| crystal | symmetry | method | CIELAB lightness L* | colour parameter a* | colour coordinate b* | CIELAB chroma |
|---|---|---|---|---|---|---|
| Zr2NbIr9 | P4/mmm, no. 123 | r²SCAN | 78 | -2 | -6 | 6 |